Simulation summary

* hexagonal GaN, Mo atom occupying a Ga lattice site, charge +2, spin 1/2, about Cs symmetry, nucleus: N with 1 Mo at 1.91 Å and 3 Ga at 2.01 to 2.05 Å, 1.91 Å from the atom with the most spin, mean of 2 alike: DD-PBE0 on HSE06 geometries isotropic part of the nitrogen-14 hyperfine tensor -2.48 MHz, ¹⁴N dipolar HFCC A$_{dip}$ (A∥ = A$_{iso}$ + 2A_dip) 2.11 MHz, C$_{Q}$(¹⁴N) 0.69 MHz, Voronoi spin population of the atom 0.033 electrons
* wurtzite AlN in P63mc, C on N's site next to Sc on Al's site, charge 0, spin 1/2, about C3v symmetry, nucleus: N with 4 Al at 1.88 to 1.90 Å, 3.16 Å from the atom with the most spin, mean of 6 alike: DFT-HSE06 isotropic part of the nitrogen-14 hyperfine tensor -0.42 MHz, ¹⁴N dipolar HFCC A$_{dip}$ (A∥ = A$_{iso}$ + 2A_dip) 0.11 MHz, C$_{Q}$(¹⁴N) -0.27 MHz, asymmetry parameter η 0.46, Voronoi spin population of the atom 0.000 electrons